- Cs4InVP4 (space group I222, #23): MACE-MPA-0 (machine-learned potential) bulk modulus B 22 GPa
- Hg5S3Se2 (space group I-4m2), on the lattice of Cd5S3Se2: Stillinger-Weber (force field) bulk modulus B 64 GPa